{"compound": "MgSnH6", "space_group": "P312", "method": "HSE06", "bulk modulus [GPa]": 33}
{"compound": "Ba2LaBiO6", "space_group": "R-3", "method": "PBEsol", "mean electron effective mass [m_e]": 0.52}